First-principles data

When Cs₂KZrOH₅ (space group I4mm) (uniaxially strained by +1% along [100], zero transverse strain) is calculated with DD-RSH-CAM+SOC, the theoretical band gap Eg is 4.8 eV. When ordered HgS₀.₂Se₀.₈ (space group I4̄m2) (with the lattice vectors of Cd₅SSe₄) is calculated with HSE03, the theoretical band gap Eg is 0.0 eV. When Ga₃NAs₂ (space group I4̄m2) (+0.5% isotropic strain within the (001) plane) is calculated with DFT-r2SCAN, the theoretical band gap Eg is 0.0 eV. When Mg₂Au₃Zn₃ intermetallic (space group Amm2) is calculated with DFT-r2SCAN, the theoretical band gap Eg is 0.0 eV.